Calculated properties

HfNiCuAl (F-43m, #216)
functional: HSE06 hybrid DFT
incompressibility: 153 GPa

Hf3Ru3BP2 (P-62m, #189)
functional: PET-OMat-S (machine-learned potential)
incompressibility: 206 GPa